Simulation summary

## KYHfS4 (potassium yttrium hafnium sulfide) (space group Pmma), (001) facet
r²SCAN results
ionization potential (IP): 4.27 eV

## Bi2MgS4 (bismuth magnesium sulfide) (space group Pnma), (100) facet
r²SCAN results
surface formation energy: 0.26 J/m^2

## Rb4Nb12O19 (rubidium niobium oxide) (space group I4/mmm)
r²SCAN results
net spin moment: 0.00 μ_B/atom

## PbCd5O4(BO3)2 (space group Pnma)
HSE06 results
bandgap calculated with spin–orbit coupling (SOC): 2.13 eV